{"formula": "near-interfacial V_O defect with one H atom added, a-SiO₂ on a-InGaZnO₄, model #2", "case": "1.7 Å from interface 1 on the amorphous SiO₂ side", "xc": "r2SCAN meta-GGA", "remark": "one site in one model; one charge is only metastable; the passivant doesn't stay bonded at the defect; includes a wider rearrangement of the stack; an unsure charge correction; its depth differs with its charge; the same calculation in HSE06 missed its lab check", "+3/-1 CTL referenced to the VBM of amorphous InGaZnO₄ [eV]": 1.70}